Calculated properties

wurtzite aluminum nitride, complex formed by a calcium atom occupying an aluminum lattice site and hydrogen in an interstitial position, charge 0, atom: Ca with 5 N at 2.19 to 2.94 Å, part of the defect by PBEsol ΔSCF on r²SCAN geometries (remark: such values missed their lab check, which had only other elements) => Ca 2p XPS chemical shift vs. Ca on the Al site (q = -1) 1.06 eV